formula; symmetry; system; functional; remark; result
rhombohedral In3Se4; #166; pressure: 1 GPa; r2SCAN+D3(BJ); -; ΔV/V -2.429 %
monoclinic Cr2Y2B3; #12; cell parameters taken from Y2Cr2C3; GGA-PBEsol; -; density of states within about 0.2 eV of the Fermi energy 0.699 states/eV per atom
monoclinic C6H3F3; #15; pressure: 6 GPa; r2SCAN+D4; doubtful; hole effective mass (harmonic mean over directions) 3.403 m₀
BaCaRuInO6; F-43m; -; LDA; not the ground state; largest local magnetic moment (spin contribution) 1.528 μ_B
trigonal Zn3Mg3Se2Te4; #156; -; MACE-MPA-0 (machine-learned potential); -; E_f -0.8 eV atom⁻¹
NaUS4; R-3m; -; HSE; -; atomic volume 23 Å3/atom
rhombohedral AlW6Ti; #166; -; LDA; -; density of states within about 0.2 eV of the Fermi energy 0.732 states/eV per atom
orthorhombic PbCoGdSi2; #39; -; GGA-PBEsol; -; atomic volume 19 Å3/atom